1. K$_3$VO$_4$ (space group I$\bar{4}$2m, #121), (100) face, 5.6 Å thick film: r2SCAN electron affinity 0.46 eV